- Al3Se2S, free-standing 2D crystal: PBE0@PBE electron affinity 3.3 eV
- nickel iodide, free-standing 2D crystal: PBE electron affinity 4.9 eV
- CdTeMoO6, free-standing 2D crystal, +1% biaxial strain in its plane: HSE06@PBE electron affinity 4.0 eV
- indium(I) iodide, free-standing 2D crystal: HSE06@PBE electron affinity 2.5 eV
- BiSbS3, free-standing 2D crystal: PBEsol (remark: doubtful) electron affinity 5.3 eV
- Sn2S3Se, free-standing 2D crystal: LDA (remark: doubtful) electron affinity 5.8 eV
- IrNbS4, sheet, on the lattice of TaNbS4: PBE electron affinity 4.8 eV
- MnBi2Te4, sheet: SCAN electron affinity 4.1 eV